Simulation summary

optB88-vdW//rev-vdW-DF2 run on SiF₂(ads) → SiF(ads) + F(ads) on the Ir(111) surface (remark: the same calculation in rev-vdW-DF2 missed its lab check) finished: energy barrier for the surface reaction from the adsorbed initial state = 1.33 eV, saddle-point energy with respect to the gaseous reactant = -1.79 eV
r2SCAN+rVV10 run on hydroxylated m-HfO₂(-111) slab with 2.3 singly coordinated and 2.3 bridge-bonded OH groups per nm² of surface, N atom (in C6H17HfN2O; bonded to 2 C and Hf) of the adsorbed product of the step O-Hf(NEtMe)3* + H2O → O-Hf(NEtMe)2(OH)* + HNEtMe (earlier: Hf(NEtMe)4 binds at O-H and loses NEtMe as HNEtMe), surface coverage 0.76 nm⁻² (remark: the product may have lower forms) finished: distance from N to its nearest bonded C neighbour = 1.45 angstrom, longest N–C bond length = 1.46 angstrom, bond distance R(N–Hf) = 2.05 angstrom, height relative to the topmost heavy atom of the surface before adsorption = 2.8 angstrom
transition-state theory on rev-vdW-DF2//r2SCAN+rVV10 run on amorphous Al₂O₃ surface with an OH density of 7.2 nm⁻², reaction O-H* + Ru(tmm)(CO)3 → O-Ru(CO)3(tmm·H)* (Ru(tmm)(CO)3 = tricarbonyl(trimethylenemethane)ruthenium) at a full inhibitor layer of butylphosphonic acid (bound by BuPO3H2 + OH* → PC4H10O3* + H2O; 5.4 per nm²), less one molecule per cell,, A = 1.11 nm², P = 10 Pa (remark: not checked against measurements; from a constrained structure, not a true saddle; one patch of a glass that a learned potential made; the final products' energy is unknown; the reference layer relaxed to a lower form; the slab has a lower form; with estimated vibrations) finished: log10 of the site-normalised net rate (s⁻¹) at 150 °C, parallel reactions not considered = -86.6, log10 of the site-normalised net rate (s⁻¹) at 250 °C, parallel reactions not considered = -70.4, log10 of the site-normalised net rate (s⁻¹) at 350 °C, parallel reactions not considered = -59.4
rev-vdW-DF2 run on Ge(100)-(2×1) surface made up of H–Ge–Ge–OH dimers with all OH groups on one side of the row, band of the antisymmetric C-H stretch of CH2 bonded to C and N (2 modes per cell) at the reacting site after the step O-H* + Hf(NEtMe)4 → O-Hf(NEtMe)3* + HNEtMe, 1.3 nm² per periodic cell (remark: the product may have lower forms) finished: intensity-weighted average harmonic wavenumber = 2847 cm-1
scalar-relativistic MP2 run on P + Cl system (two neutral atoms in free space), lowest-energy spin-unrestricted solution found (remark: unlike r2SCAN's) finished: number of spin-up minus spin-down electrons with the atoms 0.4 Å apart = 2, number of spin-up minus spin-down electrons with the atoms 0.45 Å apart = 2, number of spin-up minus spin-down electrons with the atoms 0.5 Å apart = 2, number of spin-up minus spin-down electrons with the atoms 0.6 Å apart = 2, number of spin-up minus spin-down electrons with the atoms 0.7 Å apart = 2
DFT-PBEsol run on MoZn₇ (Fm-3m), cell and coordinates from the r²SCAN meta-GGA finished: G/A (ballistic) across (001) = 0.442 ×10¹⁵ S/m², G/A (ballistic) across (110) = 0.423 ×10¹⁵ S/m², G/A (ballistic) across (111) = 0.417 ×10¹⁵ S/m²
DFT-r2SCAN run on a regular O atom near the interface of amorphous Al2O3 on amorphous InGaZn4O7, 1.3 Å into the amorphous Al2O3 from interface 2, total charge +1, reaction: O-H → H on another O, sought towards the channel's middle (remark: one path at one site in one model; the reactants have a lower arrangement; the products have a lower arrangement; only H's modes are counted; not checked against measurements) finished: ZPE correction to the forward barrier (H) = -0.145 eV, ZPE correction to the forward barrier (D) = -0.103 eV, zero-point contribution to the barrier of the back reaction with hydrogen = -0.140 eV, ΔZPE‡_rev (D) = -0.099 eV, ZPE correction to the reaction energy (H) = -0.005 eV, difference in zero-point energy between products and reactants, with deuterium = -0.004 eV
detailed balance with unit sticking on RPBE//rev-vdW-DF2 run on Al(CH3CH(CH2)CH3)F2 adsorbed on Al/Ni-terminated NiAl(110) (remark: the same calculation in rev-vdW-DF2 missed its lab check on binding energies) finished: log10 of the thermal desorption rate constant k_des in s⁻¹ at 200 °C = 9.4, log10 of the thermal desorption rate constant k_des in s⁻¹ at 300 °C = 10.9, log10 of the thermal desorption rate constant k_des in s⁻¹ at 400 °C = 12.0
DFT-r2SCAN run on a-InGaZnO (In:Ga:Zn = 5:1:3), O vacancy (charge +1; the missing O was bonded to 4 In; nearest metals In at 2.0 Å, In at 2.0 Å, In at 2.3 Å, In at 3.6 Å and In at 3.7 Å) (remark: not checked against measurements; a learned potential made the glass; it may ionize in a larger cell; this form is never the stable one in HSE06) finished: overall ESR hyperfine broadening from In, Ga and H nuclei (standard deviation σ) = 198.1 mT, root-mean-square width of the entire electron spin resonance spectrum arising from indium, gallium and hydrogen hyperfine interactions (neglecting the nucleus that broadens it most) = 130.5 mT, spin PR (fraction of the ~170-atom supercell) = 0.096
RPBE//r2SCAN+rVV10 run on HfO₂(-111) (monoclinic, fluorinated surface, 18.3 F/nm²), reaction Hf(OCH3)2* + F* + Si(CH3)3(OCH3)(g) → Hf(OCH3)3* + SiF(CH3)3(g) at a top Hf atom (originally bonded to already come out onto the surface, 6.3 Å from its site, and has 6 F), for a reconstructed variant of the surface, lateral cell area 1.31 nm² (remark: not checked against measurements; includes a rearrangement of the surface; the surface has many rebuilt forms, and lower ones may exist; the surface is metastable, as it has a lower form) finished: ligand-uptake reaction energy = -0.18 eV
scalar-relativistic CCSD(T) run on K + Lu system (two neutral atoms in free space), lowest-energy spin-unrestricted solution found (remark: unlike r2SCAN's) finished: number of spin-up minus spin-down electrons with the atoms 1.1 Å apart = 2, number of spin-up minus spin-down electrons with the atoms 1.2 Å apart = 2, number of spin-up minus spin-down electrons with the atoms 1.3 Å apart = 2, number of spin-up minus spin-down electrons with the atoms 1.4 Å apart = 2
DFT-HSE06 run on Ge•(Si₂Ge) dangling bond near the relaxed Si₀.₅Ge₀.₅(001)/SiO₂ boundary, 0.9 Å into the Si0.5Ge0.5 from interface 1, total charge +1, reaction: Ge-H + H on an anion → bare Ge + H2 (remark: one path at one site in one model; this method missed its lab check) finished: saddle-point energy referenced to the lone neutral dangling bond, a free H₂ molecule and a hole at the Si₀.₅Ge₀.₅ VBM = 0.84 eV, final-state energy minus the summed energies of the lone neutral dangling bond, gas-phase H₂ and a hole at the Si₀.₅Ge₀.₅ valence band edge = 0.33 eV
DFT-r2SCAN run on TiN (Fm-3m), dissolved Na, rich limits set by the pure elements or spontaneous vacancies, ignoring other compounds (remark: not checked against measurements) finished: equilibrium E_a for interstitial diffusion from the ground-state site, Ti-rich = 8.62 eV, equilibrium E_a for interstitial diffusion from the ground-state site, N-rich = 10.83 eV
rev-vdW-DF2 run on an adlayer of atomic P on Si-terminated Mo3Si(110), 1.35 nm² cell finished: electron work function at a surface coverage of 8.9 nm⁻² = 5.01 eV, mean Bader charge per adsorbate at 8.9 per nm² = -0.56 e, electron work function at a surface coverage of 10.3 nm⁻² = 4.88 eV, mean Bader charge per adsorbate at 10.3 per nm² = -0.53 e, electron work function at a surface coverage of 11.8 nm⁻² = 4.74 eV, mean Bader charge per adsorbate at 11.8 per nm² = -0.49 e
ωB97M-V/SMD//B3LYP-D4 run on second intermediate in the aqueous cleavage of the Si-O bond of SiH2(OSiH3)-OSiH3 (a cluster model of hydrogen silsesquioxane) by water, 3 further explicit waters, in pure water, associative path; at this point: adduct finished: Si–O(leaving group) Wiberg bond index = 0.43, intrinsic atomic orbital (IAO) charge on the Si center = 1.35 e, IAO atomic charge on the departing O atom = -0.97 e
ωB97M-V/SMD//B3LYP-D4 with 12 explicit outer waters plus a DLPNO-CCSD(T) correction found without them run on the aqueous equilibrium [Zr(OH)4(H2O)2] + C2H4O2 ⇌ [Zr(C2H3O2)(OH)3(H2O)2] + H2O, ligand, in any protonation state: acetate (remark: not checked against measurements, and ωB97M-V/SMD's mean absolute error on binding constants is 1.8 log units) finished: logarithmic equilibrium constant log K at 25 °C = 4.5